Calculated properties

When the reaction LaI₂(g) → LaI(g) + I(g) is calculated with B2GP-PLYP-D3(BJ)//ωB97X-D3(BJ) (remark: not checked against measurements; includes a large, rough spin-orbit shift; a ground state's spin is unsure), the bond cleavage energy at 0 K is 3.97 eV.
When HfNi4As2 in P42/mnm is calculated with r2SCAN, the lattice parameter along the a axis is 7.005 angstrom and the c is 3.714 angstrom.
When La₂Ni₂Zn in Immm (r2SCAN structure, axes a < b < c) is calculated with LAK, the ballistic conductance per unit area across the (111) plane is 0.479 ×10¹⁵ S/m².
We ran r2SCAN with semicore states on an O atom (bonded to 3 Ga at 1.85 to 1.96 Å) in amorphous Ga-Zn oxide (Ga:Zn = 2:1) (defect-free, quenched sample 2) (remark: such values missed their lab check; a learned potential made the glass) and found that its ¹⁷O C_Q is 4.85 MHz.
When an In atom (neighbours O at 2.16, 2.18, 2.19, 2.21, 2.29 and 2.36 Å; nearest metal In at 3.32 Å; 5.32 Å from the defect) at an O vacancy (charge +1; the missing O was bonded to 1 In and 2 Zn; nearest metals In at 2.0 Å, Zn at 2.1 Å, Zn at 2.2 Å, In at 3.3 Å and Ga at 3.5 Å) in amorphous In-Ga-Zn oxide (In:Ga:Zn = 3:1:2) is calculated with r2SCAN (remark: not checked against measurements; a learned potential made the glass; this method's Ga and In couplings were 30 to 70% too small in two measured radicals; the isotropic part lacks core polarization; this form is never the stable one in HSE06), the ¹¹⁵In isotropic hyperfine coupling constant is 48.6 MHz, the ¹¹⁵In hyperfine interaction along the principal axis of weakest coupling is 47.8 MHz, the principal value of A(¹¹⁵In) with the second-largest magnitude is 48.1 MHz and the ¹¹⁵In hyperfine coupling tensor principal component (largest in magnitude) is 50.0 MHz.
When the O-site N dopant in amorphous InGaZnO (In/Ga/Zn = 2/1/3) (at an O site originally bonded to Zn at 1.94 Å, Zn at 1.97 Å, In at 2.12 Å, In at 2.27 Å) is calculated with HSE06 (remark: a learned potential made the glass; not checked against measurements, and a related check on crystals missed; a single hole may be bound too weakly; one site in one model), the effective U of the defect is -0.05 eV.
We ran B2GP-PLYP-D3(BJ)//ωB97X-D3(BJ) on the gas-phase dissociative electron attachment e⁻ + EtPO3H2 → PO(OH)2⁻ + C2H5 (parent molecule: ethylphosphonic acid) (remark: not checked against measurements) and found that its 0 K thermochemical threshold energy is 1.47 eV.
When gaseous MoCp2Me⁺ (triplet, cation of: bis(cyclopentadienyl)(methyl)molybdenum) is calculated with ωB97X-D3(BJ) (remark: a ground state's spin is unsure), the Hirshfeld partial charge on molybdenum is 0.61 e, the Hirshfeld charge per Cp ligand is 0.25 e, the net Hirshfeld charge on the Me ligand is -0.12 e, the Hirshfeld spin population ρ_spin(Mo) is 1.66, the lowest Hirshfeld spin population on one cyclopentadienyl ligand is 0.14 and the highest Hirshfeld spin population on one cyclopentadienyl ligand is 0.15.
We ran CCSD(T)//PBE0-D3(BJ) on the gas-phase reaction AlH2(dmap) → AlH(CH3N(CH2)CH2CH(CH3)O) + H2 (dmap: 1-dimethylamino-2-propoxide) (remark: the same calculation in ωB97M-V missed its lab check on main-group barriers) and found that its ΔH‡(298 K), single step is 231.9 kJ mol⁻¹.
When the etch step (*Ge)(*Si)GeCl2 + HCl(g) → (*Si)GeCl3 + *GeH (HCl breaking the Ge-Ge back bond; once the site has reacted with 1 Cl2) on (100)-oriented Si₀.₅Ge₀.₅ with a 2×1 surface whose dimer atoms each carry one Cl (at the Ge that starts bonded to Cl at 2.18, Cl at 2.27, Si at 2.44 and Ge at 2.52 Å, whose 2.52 Å bond breaks, 1.22 nm² cell) is calculated with r2SCAN+rVV10 (remark: not checked against measurements; includes the strain of a crowded layer; one random arrangement of the alloy), the ΔE_ads prior to reaction (< 0 when bound) is -0.17 eV and the energy of the product state with respect to the non-interacting reactants is -0.38 eV.
When the etch step CH3F(g) → CH3 (on 1 O) + F (on 1 Hf) (CH3F breaking its C-F bond) on clean amorphous HfO₂ surface (1.19 nm² cell) is calculated with RPBE//r2SCAN+rVV10 (remark: not checked against measurements; one patch of a glass that a learned potential made), the E(TS) − E(adsorbed state) is 1.40 eV, the apparent activation barrier relative to the separated reactants is 1.04 eV and the reverse activation energy is 2.10 eV.
When a surface O atom (bonded to H and Si, and to Ta of the adsorbate; donating an H bond to O; 0.1 Å below the adsorbate-free surface's top heavy atom) beside the adsorbed product of the step O-H* + TaCl5 → O-TaCl4* + HCl on (101) face of alpha-cristobalite SiO₂ carrying 4.9 hydroxyls per square nanometre as single silanols (coverage 0.61 per nm²) is calculated with r2SCAN ΔSCF on r2SCAN+rVV10 geometries (remark: its lab check passed, but had no case like this; the product may have lower forms), the BE(O 1s) relative to E_vac of the surface prior to adsorption (single-line experimental calibration) is 539.33 eV, the O 1s core-level shift with respect to the substrate line is 1.35 eV, the initial-state O 1s chemical shift referenced to the substrate signal is 1.39 eV and the O 1s XPS shift due to final-state effects, measured from the substrate's own peak is -0.04 eV.
We ran r2SCAN on purple gold (AuAl₂) in Fm3̄m (fluorite-type structure, in tension along [111], other stresses relaxed) and found that its separation of the gold–aluminum neighbours most extended by the load at 27.5% applied tensile strain is 3.180 angstrom.
We ran CCSD(T)//ωB97X-D3(BJ) on the gas-phase dissociative electron attachment e⁻ + HfCp(NH2) → HfCp⁻ + NH2 (remark: not checked against measurements; spin-contaminated) and found that its 0 K thermochemical threshold energy is 3.99 eV.
We ran RPBE//rev-vdW-DF2 on adsorbed Zn(C₂H₅) on Co(0001) (remark: the same calculation in rev-vdW-DF2 missed its lab check) and found that its formation energy with Zn(s), CH₄(g) and H₂(g) as reference states is 1.13 eV.
When electron-impact cracking of W(CO)₂(NH₃) gas to W(CO)(NH₃)⁺ + CO + 2e⁻ is calculated with PBE0-D3(BJ)//ωB97X-D3(BJ) (remark: not checked against measurements), the 0 K thermochemical threshold energy is 8.22 eV.
We ran RPBE on Sb segregated at the Σ5 (210)[001] symmetric tilt grain boundary in fcc Cu (one solute atom per 0.86 nm²) (remark: only its sign in r2SCAN was checked against measurements) and found that its Rice-Wang change in work of separation per solute atom, solute left in its as-cleaved position (negative if embrittling) is -1.13 eV.
We ran ωB97M-V//ωB97X-D3(BJ) on the gas-phase dissociation Pt(MeCp)Me2⁻ → Pt(MeCp)Me⁻ (rearranged) + CH3 (remark: not checked against measurements) and found that its dissociation energy at 0 K is 2.67 eV.
When an isolated pair of neutral Br and Rh atoms (lowest electronic state found) is calculated with scalar-relativistic r2SCAN, the energy difference ΔE between the second-lowest and lowest electronic configurations found at a separation of 1.6 Å is 0.80 eV, the energy difference ΔE between the second-lowest and lowest electronic configurations found at a separation of 1.8 Å is 0.35 eV, the energy difference ΔE between the second-lowest and lowest electronic configurations found at a separation of 2 Å is 0.02 eV and the energy difference ΔE between the second-lowest and lowest electronic configurations found at a separation of 2.2 Å is 0.08 eV.
We ran r2SCAN on Al-for-Ru substitution at the CSL interface of RuAl(110) and TiN(111) (N-terminated) (one antisite atom per 1.64 nm², matched at 13:21 surface cells, rotated by 11.3°, TiN strained by 1.7% and -1.2%) (remark: not checked against measurements; an idealized interface, with no sites tried inside the TiN; the host has moments that may be an artifact) and found that its free-surface segregation energy from a substitutional site in bulk RuAl (negative if bound) (antisite atom on the TiN fracture surface) is -1.38 eV.
When the H₃PO₄-assisted SiF₃-N(SiH₃)₂ + H2O reaction (aqueous Si–N cleavage, silicon nitride cluster model) (3 further explicit waters, etchant at 1 mol/L, associative path) is calculated with ωB97M-V/SMD//B3LYP-D4 (remark: this method missed its lab check; in ωB97M-V/SMD it lies below a neighboring minimum, so is no barrier from that side), the free energy of the second transition state (2 hydrogen transfers) with respect to the isolated reactants at 25 °C is 26.8 kJ mol⁻¹.
We ran RPBE + harmonic transition-state theory on rescaled rev-vdW-DF2 geometries and vibrations on upward diffusion of subsurface hydrogen at the Ni/Si-terminated (111) facet of NiSi (axes b < a < c, 1.3 H atoms/nm², from its most stable site up to 2.15 Å deep to that on the surface, no tunneling) (remark: not checked against measurements; a lower route may have been missed; almost no barrier, so only a formal rate) and found that its decadic logarithm of the 200 °C rate coefficient in s⁻¹ is 13.0, its decadic logarithm of the 300 °C rate coefficient in s⁻¹ is 13.1 and its decadic logarithm of the 400 °C rate coefficient in s⁻¹ is 13.1.
When an O atom (bonded to C; one of 5 alike) of intact adsorbed dicobalt hexacarbonyl tert-butylacetylene on bare a-InGaZnO₄ (coverage 0.86 per nm²) is calculated with r2SCAN ΔSCF on r2SCAN+rVV10 geometries (remark: its lab check passed, but had no case like this; one small patch, and a learned potential made the glass), the initial-state O 1s chemical shift referenced to the substrate signal is 2.51 eV.
We ran HSE06 on Ga on Si's site next to interstitial Fe in diamond cubic Si in Fd-3m (charge 0, spin 3/2, about C3v symmetry, nucleus: Fe with 9 Si at 2.44 to 2.80 Å and 1 Ga at 2.49 Å, part of the defect and with the most spin) (remark: transition-metal guests' couplings missed their lab check; the orbital term is left out, and may be large) and found that its ⁵⁷Fe Fermi contact coupling is -14.6 MHz and its axial component T of the ⁵⁷Fe hyperfine tensor (A∥ = a_iso + 2T) is 3.14 MHz.